With PBEsol, we obtain for the band of the Si-H stretch of SiH bonded to three Si (one mode per cell) at the reacting site before the step Si-H* + Hf(NEtMe)4 → Si-NEtMe* + HfH(NEtMe)3 on H-saturated Si(100)-2×1 (two H per dimer, one on each Si) (1.2 nm² supercell) (remark: not checked against measurements) an integrated IR absorption intensity per cell, polarised along the surface normal of 13 km/mol.